Computed values

Formula & Symmetry & Case & Method & Remark & Result \\
\hline
RhIn$_2$(101) surface & #140 & 10.7 Å thick layer & r²SCAN & - & work function 4.43 eV \\
Ca$_4$LaY$_3$Te$_7$S & #12 & middle pair & mBEEF & doubtful: it includes the strain energy of another functional's geometry & interaction energy of the pair (negative for attraction) 0.192 eV \\
Ca$_2$W$_2$N$_5$ & #12 & - & PET-MAD-S 1.6 (machine-learned potential) & without LO-TO splitting & highest zone-center phonon frequency 902 cm⁻¹ \\
MgIn$_4$Ga$_4$(001) surface & #139 & 7.1 Å thick layer & PET-OMat-S (machine-learned potential) & - & surface energy 0.37 J/m² \\
NbMn$_4$In & #216 & - & GGA-PBEsol & - & density of states within about 0.4 eV of the Fermi level 1.157 states/eV per atom; spin polarisation near the Fermi level 34.19 %; largest spin moment on one atom 0.832 μB \\
LaIr$_2$Al$_2$(100) surface & #129 & 10.7 Å thick layer & MS-B86bl & - & theoretical band gap 0.00 eV \\
Cs$_2$MnSnTe$_4$(001) surface & #70 & 6.3 Å thick layer & GGA-PBEsol & - & largest spin moment on one atom 4.239 μB \\
Cu$_2$HgO$_4$ & #141 & neutral Hg-on-Cu antisite, 28 atoms per supercell, pure elements as reference & HSE & doubtful: it includes the strain energy of another functional's geometry & formation energy 2.22 eV \\
Fe$_3$Co$_4$ & - & slab cut parallel to the (001) plane, parent-cubic {100} orientation, thickness of about 10 Å, with replacement of the outermost cobalt by manganese & GGA-PBEsol & - & density of states within about 0.2 eV of the Fermi level 0.583 states/eV per atom; spin polarisation near the Fermi level -32.11 %; largest spin moment on one atom 3.620 μB \\
Sc$_5$Ga$_2$Te & #69 & neutral Te vacancy, 32 atoms/cell & r²SCAN-L & - & density of states within about 0.4 eV of the Fermi level 1.117 states/eV per atom \\
Pt$_2$Ge & #139 & neutral Pt vacancy, 24 atoms/cell & GGA-PBEsol & - & density of states within about 0.4 eV of the Fermi level 0.313 states/eV per atom \\
IrRh$_4$(110) surface & #87 & 12.7 Å thick layer & r²SCAN & - & mean distance to the nearest neighbour 2.627 Å; distance between the film's outermost nuclei 11.65 Å; shortest distance between two atoms 2.579 Å \\
CrFeSi & #216 & - & r²SCAN & - & volume 12.5 Å³ per atom \\
KCuTe & - & slab cut parallel to the (11$\bar{2}$0) plane, with a thickness of about 11 Å, orientation given in the ordered crystal's own axes & r²SCAN & - & electron affinity 2.37 eV \\
Mo$_3$N$_2$(10$\bar{1}$1) surface & #166 & 4.9 Å thick layer & HSE12s & - & theoretical band gap 0.00 eV \\
Ti$_2$Ag & #139 & substitutional Si on the Ag site, 1 in every 9 substituted & r²SCAN+D3(BJ)-ATM & - & substitution energy -0.66 eV \\
SrPdSb(100) surface & #109 & 6.7 Å thick layer & HSE & - & theoretical band gap 0.00 eV \\
GeBi2Se4 & R3m & sheet, 1 layer & DFT-LDA & - & cleavage energy 0.34 J/m² \\
CaAg$_2$S$_2$ & #164 & - & SevenNet-0 (machine-learned potential) & - & volume 21.2 Å³ per atom \\
Sc$_5$IrIn$_4$ & #123 & - & r²SCAN & - & spin polarisation near the Fermi level 3.00 %; shear modulus (Hill average) 46.05 GPa; Young's modulus (Hill average) 116.5 GPa; elastic constant C11 125.0 GPa; elastic constant C12 53.85 GPa; elastic constant C13 65.53 GPa \\
W$_2$SnTe$_4$Se$_2$ & #1 & - & rev-vdW-DF2 & - & lattice constant a 3.354 Å; lattice constant b 7.222 Å; lattice constant c 10.51 Å; density 7.934 g/cm³; mean distance to the nearest neighbour 2.693 Å; mean distance from Te to its 3 nearest neighbours 2.927 Å \\
In$_7$Sn$_3$ & #186 & substitutional Pb on the In site (6-fold site), 1 in every 28 substituted & BEEF-vdW & doubtful: it includes the strain energy of another functional's geometry & substitution energy 0.08 eV \\
Mg$_2$La$_3$Ag & #123 & - & PET-OMAD-S (machine-learned potential) & - & formation energy -0.22 eV per atom \\
La$_4$Zn$_2$In(0001) surface & #166 & 8.4 Å thick layer & WC & - & work function 1.48 eV \\